{"compound": "WP2", "space_group": "C2/m", "system": "V substituting for W, 16.7% V", "method": "PBEsol+DMFT", "max. long-lived d moment (PM state) [Bohr magnetons]": 0.244, "largest instantaneous d-electron local moment [Bohr magnetons]": 1.809}
{"compound": "S8Ta2VW", "space_group": "P-6m2", "system": "Nb at the Ta position (Nb_{Ta}), 1-in-6 replacement", "method": "PBEsol+DMFT", "max. long-lived d moment (PM state) [Bohr magnetons]": 0.543, "largest instantaneous d-electron local moment [Bohr magnetons]": 1.824}
{"compound": "CrHf4N5", "space_group": "R-3m", "system": "neutral N vacancy (VN) (site 1 of 3), calculated in a cell of 40 atoms", "method": "PBEsol+DMFT", "max. long-lived d moment (PM state) [Bohr magnetons]": 2.302, "largest instantaneous d-electron local moment [Bohr magnetons]": 2.669}
{"compound": "CrNbCN", "space_group": "R3m", "method": "PBEsol+DMFT", "max. long-lived d moment (PM state) [Bohr magnetons]": 1.394, "largest instantaneous d-electron local moment [Bohr magnetons]": 2.267, "quasi-particle mass in units of the bare band mass": 3.131}
{"compound": "C2FeP2Ru3Sc2", "space_group": "Cm", "method": "PBEsol+DMFT", "max. long-lived d moment (PM state) [Bohr magnetons]": 0.207, "largest instantaneous d-electron local moment [Bohr magnetons]": 1.713, "quasi-particle mass in units of the bare band mass": 1.153}
{"compound": "Au2Ti", "space_group": "I4/mmm", "system": "Mg at the Au position (MgAu), with 5.56% magnesium", "method": "PBEsol+DMFT", "max. long-lived d moment (PM state) [Bohr magnetons]": 0.471, "largest instantaneous d-electron local moment [Bohr magnetons]": 1.711}
{"compound": "Cu4Ni4Pd(001) surface", "space_group": "I4/mmm", "system": "film thickness 7.1 Å", "method": "PBEsol+DMFT", "max. long-lived d moment (PM state) [Bohr magnetons]": 0.760, "largest instantaneous d-electron local moment [Bohr magnetons]": 1.028, "quasi-particle mass in units of the bare band mass": 5.408}
{"compound": "VInO3", "space_group": "R3c", "method": "PBEsol+DMFT", "max. long-lived d moment (PM state) [Bohr magnetons]": 1.952, "largest instantaneous d-electron local moment [Bohr magnetons]": 2.139}
{"compound": "VAlO3", "space_group": "P21/m", "system": "(100) surface, 19.6 Å film", "method": "PBEsol+DMFT", "remark": "not the ground state", "max. long-lived d moment (PM state) [Bohr magnetons]": 1.964, "largest instantaneous d-electron local moment [Bohr magnetons]": 2.198}
{"compound": "FePd2Cu", "space_group": "P4/mmm", "system": "(110) surface, 3.8 Å film", "method": "PBEsol+DMFT", "max. long-lived d moment (PM state) [Bohr magnetons]": 2.999, "largest instantaneous d-electron local moment [Bohr magnetons]": 3.083}
{"compound": "AgBa2NRh", "space_group": "P4/mmm", "method": "PBEsol+DMFT", "max. long-lived d moment (PM state) [Bohr magnetons]": 0.076, "largest instantaneous d-electron local moment [Bohr magnetons]": 1.128, "quasi-particle mass in units of the bare band mass": 1.040}
{"compound": "Br4CrCs2Hg2", "space_group": "I4/mmm", "method": "PBEsol+DMFT", "max. long-lived d moment (PM state) [Bohr magnetons]": 3.957, "largest instantaneous d-electron local moment [Bohr magnetons]": 4.029}
{"compound": "dimanganese boride", "space_group": "I4/mcm", "method": "PBEsol+DMFT", "max. long-lived d moment (PM state) [Bohr magnetons]": 0.354, "largest instantaneous d-electron local moment [Bohr magnetons]": 1.976}
{"compound": "AuRh2Zr2(100) surface", "space_group": "P4/mbm", "system": "film thickness 3.7 Å", "method": "PBEsol+DMFT", "max. long-lived d moment (PM state) [Bohr magnetons]": 0.135, "largest instantaneous d-electron local moment [Bohr magnetons]": 1.244, "quasi-particle mass in units of the bare band mass": 1.076}
{"compound": "AlCCrHf", "space_group": "P-6m2", "method": "PBEsol+DMFT", "max. long-lived d moment (PM state) [Bohr magnetons]": 1.013, "largest instantaneous d-electron local moment [Bohr magnetons]": 2.196}
{"compound": "NiSi2", "space_group": "Fm-3m", "system": "Ag substituting for Si, 1 in 16", "method": "PBEsol+DMFT", "max. long-lived d moment (PM state) [Bohr magnetons]": 0.030, "largest instantaneous d-electron local moment [Bohr magnetons]": 0.983}